Simulation summary

Ti₃VGa₄ [Pmma] | r²SCAN | magnetic moment per atom: 0.00 Bohr magnetons per atom
LiCaPd [P4/nmm] | r²SCAN | magnetic moment per atom: 0.00 Bohr magnetons per atom
NiIrSn₃ [Pnma] | r²SCAN | magnetic moment per atom: 0.00 Bohr magnetons per atom
Mg2PdAg [Fm-3m] | r²SCAN | magnetic moment per atom: 0.00 Bohr magnetons per atom
Be₃Al₄O₉ [P1] | HSE | magnetic moment per atom: 0.00 Bohr magnetons per atom
Ba₂Sr₄Hf₃O₁₀S₂ [I4/mmm] | r²SCAN | magnetic moment per atom: 0.00 Bohr magnetons per atom
Be₂SiC₂ [P4₂/nmc] | HSE | magnetic moment per atom: 0.00 Bohr magnetons per atom
Nb₁₁RuSi₂₄ [C222] | r²SCAN | magnetic moment per atom: 0.00 Bohr magnetons per atom
Al₃BN₄ [I-42m] | r²SCAN | magnetic moment per atom: 0.00 Bohr magnetons per atom
Ba₂Ca₁₃Ti₁₅Tc₂O₄₈ [P1] | r²SCAN (remark: the magnetic order is undecided) | magnetic moment per atom: 0.03 Bohr magnetons per atom
Cu₁₁O₁₂ [C2/m] | r2SCANh (remark: the magnetic order is undecided) | magnetic moment per atom: 0.00 Bohr magnetons per atom
SrNdAlGeO₆ [P4/n] | r²SCAN (remark: 4f moments left out) | magnetic moment per atom: 0.00 Bohr magnetons per atom
La₅Nd₂O₁₀ [P6₃/mmc] | r²SCAN (remark: 4f moments left out; the magnetic order is undecided) | magnetic moment per atom: 0.06 Bohr magnetons per atom
PbNd6Ge2S14 [P3] | r²SCAN (remark: 4f moments left out) | magnetic moment per atom: 0.00 Bohr magnetons per atom
KBa₂NiCl₃ [P4/mmm] | r2SCAN+rVV10 | magnetic moment per atom: 0.00 Bohr magnetons per atom
Pt8Al [I4/mmm] | r²SCAN | magnetic moment per atom: 0.00 Bohr magnetons per atom
PaRu₂In [Fm-3m] | r2SCAN+rVV10 | magnetic moment per atom: 0.00 Bohr magnetons per atom
δ′-Ti₂N | r²SCAN | magnetic moment per atom: 0.00 Bohr magnetons per atom
Rb₃Mg₂Cl₇ [I4/mmm] | r2SCAN+rVV10 | magnetic moment per atom: 0.00 Bohr magnetons per atom
KBiO₃ [P-31c] | r²SCAN | magnetic moment per atom: 0.00 Bohr magnetons per atom
La₂Tm₃Ru₂ [P-1] | GGA-PBEsol (remark: 4f moments left out) | magnetic moment per atom: 0.00 Bohr magnetons per atom
BeNiF6 [R-3] | r2SCAN+rVV10 | magnetic moment per atom: 0.00 Bohr magnetons per atom
Hf₄Te₂₃ [C2/m] | r2SCAN+D4 | magnetic moment per atom: 0.00 Bohr magnetons per atom
Sr₂NiIr [R3m] | r2SCAN+rVV10 (remark: the magnetic order is undecided) | magnetic moment per atom: 0.00 Bohr magnetons per atom